formula  case  functional  Al-Cl separation at the saddle point (bond formed in the reaction) [angstrom]  aluminum-chlorine distance in the transition-state geometry, for the bond that breaks [angstrom]  lower bound on the barrier's imaginary frequency along the reaction coordinate at the transition state [1/cm]
Al(111) bearing 0.9 terrace Cl per nm²  etch step *AlCl2 + *Cl → AlCl3(g) (the Al is an adatom, and takes Cl from the terrace), 1.10 nm² cell  r²SCAN+rVV10  3.11  2.24  113